Zn<sub>9</sub>Rh<sub>2</sub>Pr (space group I4<sub>1</sub>/amd) was studied in r²SCAN+rVV10, where its rigidity modulus equals 41 GPa and its Young's modulus E equals 109 GPa.
In<sub>2</sub>Ba<sub>3</sub>O<sub>5</sub>ClF (space group I4mm) was studied in r2SCAN, where its rigidity modulus equals 24 GPa and its Young's modulus E equals 64 GPa.
Al<sub>2</sub>Zn (space group P-3m1) was studied in r²SCAN+D4, where its rigidity modulus equals 32 GPa and its Young's modulus E equals 86 GPa.
Within r²SCAN+U, DyCrO4 (space group I41/amd) is found to have a rigidity modulus of 52 GPa and a Young's modulus E of 139 GPa.
alpha-SnO (space group P4/nmm) was studied in r²SCAN+rVV10, where its rigidity modulus equals 30 GPa and its Young's modulus E equals 74 GPa.
CaMn2Ge2 (space group I4/mmm) was studied in r2SCAN, where its rigidity modulus equals 48 GPa and its Young's modulus E equals 116 GPa.
MgZr2N3 (space group Pnma) was studied in r2SCAN, where its rigidity modulus equals 168 GPa and its Young's modulus E equals 404 GPa.
Within PBEsol, MnNi7 (space group Fm-3m) is found to have a rigidity modulus of 108 GPa and a Young's modulus E of 279 GPa.
orthorhombic CaTiO3 (space group Pnma) was studied in r²SCAN+rVV10, where its rigidity modulus equals 114 GPa and its Young's modulus E equals 287 GPa. When it is measured, the shear modulus is 104 GPa (perovskite).
AlPt<sub>6</sub>Sr<sub>2</sub> (space group C2/m) was studied in r²SCAN+rVV10, where its rigidity modulus equals 57 GPa and its Young's modulus E equals 151 GPa.
trigonal platinum dibismuthide (space group P31m) was studied in r²SCAN+D4, where its rigidity modulus equals 19 GPa and its Young's modulus E equals 51 GPa.
Within r2SCAN, TcSr<sub>2</sub>O<sub>4</sub> (space group I4/mmm) is found to have a rigidity modulus of 77 GPa and a Young's modulus E of 196 GPa.
Within r2SCAN, Mo<sub>7</sub>Nb<sub>3</sub> (space group P4/mmm) is found to have a rigidity modulus of 106 GPa and a Young's modulus E of 277 GPa.
La<sub>2</sub>BaTe<sub>3</sub> (space group P-3m1) was studied in r²SCAN+rVV10, where its rigidity modulus equals 24 GPa and its Young's modulus E equals 62 GPa.
Within r²SCAN+rVV10, ordered Cd<sub>0.125</sub>Zn<sub>0.875</sub>Se (space group F-43m) is found to have a rigidity modulus of 27 GPa and a Young's modulus E of 70 GPa.
Within r²SCAN+rVV10, In2BiTe (space group R-3m) is found to have a rigidity modulus of 21 GPa and a Young's modulus E of 55 GPa.
RbC4N5 (space group P21/c) was studied in r2SCAN, where its rigidity modulus equals 6 GPa and its Young's modulus E equals 15 GPa.
Within r²SCAN+rVV10, ZnNa<sub>2</sub>GeO<sub>4</sub> (space group Pc) is found to have a rigidity modulus of 28 GPa and a Young's modulus E of 76 GPa.
Within r²SCAN+rVV10, Th<sub>4</sub>Ge<sub>3</sub>Se (space group I4/mmm) is found to have a rigidity modulus of 53 GPa and a Young's modulus E of 134 GPa.
Within r2SCAN, tetragonal SnZnNa<sub>2</sub>S<sub>4</sub> is found to have a rigidity modulus of 11 GPa and a Young's modulus E of 30 GPa.
Re<sub>3</sub>Se<sub>7</sub>Br<sub>7</sub> (space group P31c) was studied in r²SCAN+rVV10, where its rigidity modulus equals 9 GPa and its Young's modulus E equals 23 GPa.
Within r2SCAN, K<sub>2</sub>HoWO<sub>8</sub>P (space group Ibca) is found to have a rigidity modulus of 26 GPa and a Young's modulus E of 69 GPa.
SnSO<sub>4</sub> (tin(II) sulfate) (space group Pnma) was studied in r²SCAN+rVV10, where its rigidity modulus equals 16 GPa and its Young's modulus E equals 42 GPa.
Si2Se (space group Cmcm) was studied in r2SCAN, where its rigidity modulus equals 21 GPa and its Young's modulus E equals 50 GPa.